rhombohedral Ca₂NiRh₃ in #166, ε_[1-100] = -2%, uniaxial | r2SCAN | lowest zone-center optical phonon frequency (negative if imaginary) 97.80 1/cm
tetragonal Cd₂Hg₂MgSe₅ in #119, ε_[110] = -3.6%, uniaxial | r2SCAN | lowest zone-center optical phonon frequency (negative if imaginary) 13.57 1/cm
rhombohedral BiNaSe₂ in #166 | PBEsol | lowest zone-center optical phonon frequency (negative if imaginary) 77.84 1/cm
HfV4W in F-43m | MACE-MPA-0 (machine-learned potential) | lowest zone-center optical phonon frequency (negative if imaginary) 109.6 1/cm
tetragonal AlLi₂O₄Y in #121 | PBEsol | lowest zone-center optical phonon frequency (negative if imaginary) 195.2 1/cm | average electronic part of the relative permittivity 3.696 | directionally averaged long-wavelength refractive index 1.923 | linear birefringence (e-ray index minus o-ray index) 0.009
tetragonal CoFe₂Pt₂ in #107 | PBEsol | lowest zone-center optical phonon frequency (negative if imaginary) 76.51 1/cm
rhombohedral Al₃AsInN₃ in #160, under biaxial strain of -0.75% in the (0001) plane | r2SCAN | lowest zone-center optical phonon frequency (negative if imaginary) 79.77 1/cm
triclinic ClCsHORb in #1, under biaxial strain of +0.75% in the (001) plane | r2SCAN | lowest zone-center optical phonon frequency (negative if imaginary) 30.37 1/cm
monoclinic silver carbonate, at 2.5 GPa | CAM-B3LYP | lowest zone-center optical phonon frequency (negative if imaginary) 20.10 1/cm
tetragonal AlB₄N₅ in #119, under biaxial strain of -0.75% in the (001) plane | PBEsol | lowest zone-center optical phonon frequency (negative if imaginary) 240.8 1/cm | average electronic part of the relative permittivity 4.787 | directionally averaged long-wavelength refractive index 2.188 | linear birefringence (e-ray index minus o-ray index) 0.018
orthorhombic AlAsGa₃Sb₃ in #25, under biaxial strain of +1.2% in the (100) plane | SevenNet-0 (machine-learned potential) | lowest zone-center optical phonon frequency (negative if imaginary) 50.57 1/cm
LaCuOS in P4/nmm, at 5 GPa | PBEsol | lowest zone-center optical phonon frequency (negative if imaginary) 82.86 1/cm | average electronic part of the relative permittivity 7.833 | directionally averaged long-wavelength refractive index 2.799